## Cd4SnS3Te2 [I4mm, No. 107], at 1 GPa
DFT-PBE results
V/N: 25 Å3/atom

## ordered Ge0.5Si1.5C3 [Cm, No. 8], +1% biaxial strain in the (001) plane
DFT-PBE results
V/N: 10 Å3/atom